Simulation summary

| crystal | space group | method | remark | energy of formation [eV/atom] |
|---|---|---|---|---|
| orthorhombic Au1 C1 Zr2 | No. 63 | AM05 | doubtful: it includes the strain energy of another functional's geometry | -0.81 |